Simulation summary

At the r²SCAN+rVV10 level, a free-standing (100) film of 8 cation layers cut from body-centred tetragonal (P42/mnm) GaN (indexed on a 5.5 × 5.5 × 3.2 Å cell, bare) (remark: not checked against measurements) shows an average bond length in cation layer 1 from the surface (averaged over both surfaces) of 1.896 Å, an average bond length in cation layer 2 from the surface (averaged over both surfaces) of 1.941 Å, an average bond length in cation layer 3 from the surface (averaged over both surfaces) of 1.945 Å and an average bond length in cation layer 4 from the surface (averaged over both surfaces) of 1.945 Å. According to PBEsol + dilute-defect thermodynamics with r²SCAN vibrations, antisite Sc on the Si sublattice in orthorhombic ScSi in Cmcm, no. 63 (remark: not checked against measurements) has a log10 of the equilibrium defect site fraction (per lattice site) at 400 °C, on-stoichiometry of -29.7, a log10 ceq (per lattice site) at 400 °C, Sc-rich by 0.2 at.% of -2.9 and a log10 ceq (per lattice site) at 400 °C, Si-rich by 0.2 at.% of -44.7. According to CCSD(T)//ωB97X-D3(BJ), AlCl3 + SiH3 → AlCl2 + SiH3Cl (abstraction, gas phase) has a H(products) − H(reactants) at 298 K of 32.1 kJ/mol. At the r²SCAN+rVV10//rev-vdW-DF2 level, C6* (chain) → CCCCC* + C* on Si-terminated CoSi2(111) (chain-C6: a chain of bare carbon atoms) (remark: not checked against measurements; the surface itself rearranges) shows a reaction energy E_rxn, non-interacting separate adsorbates of 1.06 eV. According to r²SCAN + T-matrix and Boltzmann transport, Mo on C's site in 4H-SiC in P63mc (4H polytype, hexagonal (h) C site, neutral, Mo relaxed off the site, like an interstitial beside a vacancy, 1e20 defects/cm³) (remark: this method missed its lab check) has an average inverse relaxation time for phonon-defect scattering at 2 THz of 1.2 ns⁻¹, an average inverse relaxation time for phonon-defect scattering at 3 THz of 8.6 ns⁻¹, an average inverse relaxation time for phonon-defect scattering at 4 THz of 59 ns⁻¹, an average inverse relaxation time for phonon-defect scattering at 6 THz of 320 ns⁻¹, an average inverse relaxation time for phonon-defect scattering at 8 THz of 210 ns⁻¹ and an average inverse relaxation time for phonon-defect scattering at 12 THz of 170 ns⁻¹. At the DD-RSH-CAM level, a F atom occupying an As lattice site in CuAu-ordered AlGaAs2 (atomically ordered alloy) shows a d_min(F–Al), q = +2 of 1.88 Å, an off-centre displacement of the F atom at charge +2 of 0.93 Å, a d_min(F–Al), q = 0 of 1.85 Å, an off-centre displacement of the F atom at charge 0 of 1.30 Å, a d_min(F–Al), q = -2 of 1.75 Å and an off-centre displacement of the F atom at charge -2 of 1.39 Å. At the ωB97M-V//ωB97X-D3(BJ) level, gaseous ZrOBr (name: bromooxozirconium) (remark: not checked against measurements; spin-contaminated) shows an adiabatic electron affinity (EA_a) of 1.58 eV and a vertical detachment energy of the anion of 1.63 eV. According to HSE06 on r²SCAN+rVV10 geometries, a free-standing HfO2 slab (parent phase: tetragonal P42/nmc, orientation: (100), cation layers: 8) (ε∥ = -1.5% (biaxial), both faces clean, (hkl) in the 3.6 × 3.6 × 5.2 Å setting) (remark: not checked against measurements; the film left that phase as it relaxed, and what it became depends on the search) has a (E_slab − N·E_bulk)/(2A), with E_bulk at the same strain as the slab of 1.170 J m-2, a ΔE vs. unstrained bulk m-phase (P21/c) of 498.4 meV per cation and an absolute electrostatic potential energy difference between the vacuum regions on either side of the slab of 0.00 eV. According to harmonic transition-state theory on optB88-vdW//rev-vdW-DF2, the reaction CHC(CF3)O* → CC(CF3)O* + H* on Rh(211) (remark: the same calculation in rev-vdW-DF2 missed its lab check on barriers) has a log10 of the forward rate constant in s⁻¹ at 200 °C of 12.1, a log10 of the forward rate constant in s⁻¹ at 300 °C of 12.3, a log10 of the forward rate constant in s⁻¹ at 400 °C of 12.4 and a log₁₀(k_−1/s⁻¹), reverse step, per site with θ = 1 for each reacting adsorbate, T = 300 °C of 6.5. According to r²SCAN+rVV10, the reaction SiH2Cl2(g) → SiHCl2* + H* (dissociative adsorption) at facing atoms of two dimer rows (bare Si and bare Si) on unpassivated, adsorbate-free Si(001) surface, 2×1 (2.36 nm² slab cell) (remark: not checked against measurements; a state with two lone dangling bonds may have a lower, spin-polarized form) has a product energy referenced to the separated reactants of -2.19 eV. At the LC-ωPBE-D3(BJ)/SMD//B3LYP-D4 level, the aqueous cleavage of the Si-H bond of SiH2(GeH3)-H (a cluster model of SiGe) by OH⁻ (3 further explicit waters, etchant at 1 mol/L, associative path) (remark: this method missed its lab check) shows a ΔG‡ at 25 °C (maximum rise in G from the reactants or any prior minimum) of 75.1 kJ/mol and a log10 k (Eyring, per bond, k in s⁻¹, 25 °C, 1 M etchant) of -0.4. At the r²SCAN ΔSCF on r²SCAN+rVV10 geometries level, an O atom (bonded to S, and to Ru of the surface) of intact adsorbed MeSO3H on Ru(0001) with a quarter monolayer of atomic oxygen adsorbed at hcp hollows in a (2×2) arrangement (θ = 0.99 nm⁻²) (remark: its lab check passed, but had no case like this; at best metastable, as a reacted form is lower) shows an O 1s core-level binding energy relative to EF (calibrated against one experimental peak) of 532.02 eV. According to PBEsol, random substitution of carbon by oxygen in cubic TaC in Fm-3m, no. 225 (c = 5.8/100 per lattice site, or 12% relative to C sites only) has a d_min(O–O) of 2.63 Å, a minimum O–C nearest-neighbor distance of 2.89 Å, a minimum O–Ta nearest-neighbor distance of 2.07 Å, a d_min(C–C) of 3.07 Å, a minimum C–Ta nearest-neighbor distance of 2.06 Å and a d_min(Ta–Ta) of 2.88 Å. According to HSE06//r²SCAN+rVV10, initially bare bixbyite In2O3(111), after replacing 10.1 O per nm² by S (lateral cell area of 1.78 nm²) (remark: a rebuilt layer, which a real surface needn't reach) has a modification-induced vacuum level shift, measured against the potential deep inside the slab of 1.25 eV. At the B2GP-PLYP-D3(BJ)//ωB97X-D3(BJ) level, the gas-phase dissociative ionization e⁻ + WCp(CO)2 → W(CO)2 + Cp⁺ + 2 e⁻ (remark: not checked against measurements; a ground state's spin is unsure) shows a minimum energy thermochemically required for the reaction at 0 K of 13.13 eV. According to r2SCAN, an O atom (bonded to 1 In and 2 Ga; 3.15 Å from the defect) at an O vacancy (charge +2; the missing O was bonded to 2 In and 1 Ga; nearest metals In at 2.5 Å, Ga at 3.0 Å, In at 3.0 Å, Zn at 3.1 Å and In at 3.3 Å) in amorphous InGaZnO4 of low density (5.53 g/cm³) (remark: not checked against measurements; a learned potential made the glass; without the cell's charged background, about 0.2 eV higher per unit of positive charge; with the core hole its sign may differ) has an initial-state O 1s core-level binding energy shift relative to the O average in the defect-free film of -0.04 eV and an initial-state contribution to the O 1s binding energy shift, referenced to the same atom with no defect present of -0.13 eV. At the r²SCAN-D4//ωB97X-D3(BJ) level, gaseous WCl5(NEtMe) (name: pentachloro(ethylmethylamido)tungsten) (remark: not checked against measurements; the ion is at best metastable) shows an IP_ad of 8.44 eV. According to HSE06, the Cl interstitial in zinc blende AlAs in F-43m, no. 216 (most stable configuration on the diffusion path) (remark: not checked against measurements) has a defect relaxation volume in charge state +1 at EF = E_VBM of 22.4 Å^3 and a trace of the relaxation volume tensor for q = +1, EF at the CBM of 18.9 Å^3. According to ωB97M(2) with measured sublimation enthalpies, the reaction IrCp(CO)2(g) + 5/12 O2(g) → Ir(s) + 5/6 CpH(g) + 17/6 CO(g) (remark: the same calculation in ωB97M-V missed its lab check) has a ΔHr at 298 K of 0.42 eV. At the ωB97M-V//ωB97X-D3(BJ) level, the gas-phase dissociative ionization e⁻ + MoOCl(NEt2) → MoOCl + NEt2⁺ (rearranged) + 2 e⁻ (remark: not checked against measurements; a ground state's spin is unsure) shows a minimum energy thermochemically required for the reaction at 0 K of 8.43 eV. At the detailed balance with unit sticking on optB88-vdW//rev-vdW-DF2 level, SiI3OC(CH3)(CHC(CH3)(O)) on an IrSi(011) surface with an outermost Si layer (Miller indices for b < a < c) (remark: the same calculation in rev-vdW-DF2 missed its lab check on binding energies; a lower, chelated state may have been missed) shows a log10 of the desorption rate constant in s⁻¹ at 200 °C of -7.6, a log10 of the desorption rate constant in s⁻¹ at 300 °C of -2.8 and a log10 of the desorption rate constant in s⁻¹ at 400 °C of 0.5. According to r²SCAN ΔSCF on r²SCAN+rVV10 geometries, a surface O atom (bonded to H and Si; donating an H bond to O; level with the surface's top heavy atom; one of 2 alike) of amorphous SiO2 with 4.1 OH groups/nm² (remark: its lab check passed, but had no case like this; one small patch, and a learned potential made the glass; the surface is metastable, as it has a lower form) has an O 1s ionization potential (IP, relative to vacuum, aligned to one experimental line) of 537.80 eV, an O 1s binding energy shift relative to the substrate peak of -0.41 eV, an O 1s initial-state shift vs. the substrate line of -1.01 eV and a final-state component of the O 1s CLS (referenced to the substrate line) of 0.60 eV. According to r²SCAN with half a core hole, an O atom (neighbours In at 2.07 Å (which has 5 O), Zn at 2.12 Å (4 O), In at 2.21 Å (6 O), In at 2.55 Å (5 O); 2.93 Å from the defect) at an O vacancy (charge +2; the missing O was bonded to 3 In; nearest metals In at 1.9 Å, In at 2.1 Å, In at 2.6 Å, Zn at 2.9 Å and Zn at 3.3 Å) in amorphous In-Zn-O with In:Zn = 1:1 (remark: such values missed their lab check; a learned potential made the glass) has an O K-edge XAS onset shift vs. the same atom in the defect-free structure of -0.34 eV and an O K-edge XAS spectral centroid relative to that of the same atom in the absence of the defect of -0.25 eV. At the scalar-relativistic PBE0 level, an isolated pair of neutral Ru and Pd atoms (lowest electronic state found, classical scattering by the repulsive part of the potential, by centre-of-mass energy) (remark: not checked against measurements) shows a σm at 100 eV of 4.64 Å², a σm at 300 eV of 3.06 Å², a σm at 1000 eV of 1.81 Å² and a σm at 3000 eV of 0.992 Å².